- orthorhombic BaAg₂SiSe₄ (I222): r2SCAN refractive index n_a (E ∥ a) 2.672, refractive index for light polarized along the b axis 2.584, n (E ∥ c) 2.452
- orthorhombic Bi₃NbO₇ (C222₁): r2SCAN refractive index n_a (E ∥ a) 2.490, refractive index for light polarized along the b axis 2.549, n (E ∥ c) 2.512